First-principles data

| formula | space group | case | method | remark | result |
|---|---|---|---|---|---|
| cubic Ag | Fm3̄m | Ca substituting for Ag at the (111) coherent twin boundary, ΔE = E(site) − E(bulk site) | r2SCAN (VASP) | not checked against measurements | site energy at 0.0 Å from the fault center (hexagonal stacking) -0.020 eV; segregation energy in a cubic-stacked layer 2.4 Å from the fault centre -0.013 eV; segregation energy in a cubic-stacked layer 4.8 Å from the fault centre 0.000 eV |
| cubic SiC | F4̄3m | Cu in an interstitial site at the intrinsic (111) stacking fault, +1 charge state, referenced to its preferred bulk site on the energetically favored side of the polar fault | HSE06 on r2SCAN geometries (VASP) | not checked against measurements; uncertain by about 0.01 eV from the potential step across the fault | E_site (1.6 Å from the fault midplane toward the cation face, neighbors: 3 C) 0.335 eV; E_site (4.1 Å from the fault midplane toward the cation face, neighbors: 4 C) 0.012 eV |